Calculated properties

Crystal; Symmetry; Case; Theory; Result
Fe2Al; -; (0001) film, about 10 Å thick ({111} on the underlying cubic axes), with Co for the outermost Fe; DFT (PBEsol); "mean density of states in a window of roughly ±0.2 eV centred on EF 0.899 states/eV per atom; spin polarisation of the electronic states near the Fermi level -50.99 %; maximum spin magnetic moment on a single atom 2.151 μB"
HfNi2Ga; Fm-3m; (110) surface, 4.2 Å film; AM05; mean density of states in a window of roughly ±0.2 eV centred on EF 0.900 states/eV per atom
strontium aluminum silicide (Sr3Al2Si2); Immm, No. 71; (010) facet, 9.5 Å thick film; r2SCAN meta-GGA; mean density of states in a window of roughly ±0.2 eV centred on EF 0.487 states/eV per atom
intermetallic FeCoPt4Ni2(100) slab; I4/mmm, No. 139; 5.7 Å thick film; HSE06 hybrid DFT; "mean density of states in a window of roughly ±0.2 eV centred on EF 0.392 states/eV per atom; spin polarisation of the electronic states near the Fermi level -42.40 %; maximum spin magnetic moment on a single atom 3.679 μB"
intermetallic Y5InAl4(110) slab; P4/mmm, No. 123; 5.1 Å thick film; DFT (PBEsol); mean density of states in a window of roughly ±0.2 eV centred on EF 0.726 states/eV per atom
Pd3PtGe2; C2/c; (001) surface, 7.6 Å film; DFT (PBEsol); mean density of states in a window of roughly ±0.2 eV centred on EF 0.390 states/eV per atom
hafnium zirconium chromium nitride (HfZr2Cr2N5); C2/m, No. 12; (010) facet, 8.9 Å thick film; HSE06 hybrid DFT; "mean density of states in a window of roughly ±0.2 eV centred on EF 0.163 states/eV per atom; spin polarisation of the electronic states near the Fermi level -8.09 %; maximum spin magnetic moment on a single atom 3.114 μB"
Sr6RhSb2; P-62m; (10-10) surface, 22.5 Å film; HSE03; mean density of states in a window of roughly ±0.2 eV centred on EF 0.528 states/eV per atom